Calculated properties

SiClF adsorbed on Co/Si-terminated CoSi2(110) was studied in rev-vdW-DF2, where its net Bader charge of the adsorbate equals 0.05 e, its adsorption-induced work function shift Δφ for a surface area of 1.21 nm² per adsorbate equals 0.24 eV and its largest harmonic frequency of the adsorbed species equals 824 cm^-1.
Within r2SCAN with HSE06 band edges, P on O's site in alpha-quartz GeO2 (P3121) (with the pure elements as reservoirs) (remark: not checked against measurements) is found to have an energy of defect formation with the Fermi level at the gap centre of 4.31 eV and a favoured charge state with the Fermi energy at the middle of the band gap of 1 e.
Within HSE06, an O vacancy in amorphous In-Ga-Zn oxide (In:Ga:Zn = 3:2:1) (mean over 3 sites with 2 In + 1 Ga around the O site) (remark: a learned potential made the glass; not checked against measurements) is found to have a lowest vacancy hopping barrier for a single hop in the +2 charge state of 0.72 eV.
gaseous MnH(CO)5 (name: pentacarbonylhydridomanganese) was studied in B2GP-PLYP-D3(BJ)//ωB97X-D3(BJ) (remark: not checked against measurements), where its adiabatic electron affinity EA_ad equals 0.63 eV and its vertical detachment energy of the anion equals 2.30 eV.
Within r²SCAN, a substitutional Ca impurity at the Hf site (Ca_Hf) in monoclinic hafnium oxide (P2_1/c) (charge state -2) (remark: such values missed their lab check) is found to have an initial-state O 1s core-level binding-energy shift relative to the perfect crystal (single atom 2.2 Å from the defect center, lower value of the 2 inequivalent sites at that distance) of -1.06 eV, an initial-state chemical shift of the oxygen 1s binding energy, referenced to the perfect lattice, for the atom with the higher value of 2 distinct kinds lying 2.2 Å from the centre of the defect of -0.96 eV, a mean initial-state O 1s binding energy shift of 2 atoms at 2.3 Å from the defect centre, relative to the pristine crystal of -0.84 eV, an oxygen 1s initial-state chemical shift in binding energy, referenced to the perfect lattice and averaged over the 2 atoms in the lower-valued of 2 distinct sets lying 2.4 Å from the centre of the defect of -0.83 eV, an initial-state chemical shift of the oxygen 1s binding energy, referenced to the perfect lattice, for the atom with the higher value of 2 distinct kinds lying 2.4 Å from the centre of the defect of -0.68 eV and an initial-state O 1s BE shift vs. pristine bulk (one atom, 3.6 Å from defect center) of -0.41 eV.
A substitutional Mn impurity at the Hf site (Mn_Hf) in monoclinic HZO (HfZrO4) (Pc) (ordered alloy, ground-state structure in each charge state) was studied in r²SCAN (remark: not checked against measurements), where its defect relaxation volume for q = 0 equals -3.0 Å^3.
the gas-phase reaction BMe2(OiPr) → BHMe2 + Me2CO was studied in PBE0-D3(BJ) (remark: not checked against measurements), where its one-step activation enthalpy at 298 K equals 200.5 kJ/mol and its single-step entropy of activation, ΔS‡, at 298 K and 1 bar equals -6 J/(mol K).
Within r2SCAN+rVV10 on rev-vdW-DF2 geometries, lone potassium adatom on suspended monolayer 1H-TaS2 with one oxygen dopant replacing an S atom of the upper face (remark: this method missed its lab check; noisy, as this method makes the sheet falsely magnetic) is found to have a binding energy at the global-minimum site with respect to the free atom, positive if bound of 3.84 eV, a saddle-point energy for passing through, measured from the free-atom limit of 4.42 eV, an energy at the global minimum site vs. adatom on the pristine sheet of -0.33 eV and a transition-state energy for passing through the sheet, relative to an adatom on the pristine sheet of 7.93 eV.